| Crystal | Symmetry | Method | Theoretical bandgap energy [eV] |
|---|---|---|---|
| KBeAs | P-6m2 | revPBE0 | 2.49 |